Computed values

Formula; Space group; Method; Result
Hf-Ru-Rh-Al compound HfRuRhAl; #216; WC; density of states within about 0.2 eV of the Fermi energy 0.076 states/eV per atom
LaIrCoO6; P312; GGA-PBEsol; "unit-cell parameter a 5.045 Å; unit cell dimension c 5.106 Å; theoretical density 7.171 g/cm³; average distance from each atom to its closest neighbor 1.935 Å"